DFT results

According to HSE06+BSE, monoclinic C6F6 (P21/c) has a binding energy of the lowest direct exciton of 2.152 eV and a refractive index at 589 nm with excitons of 1.670.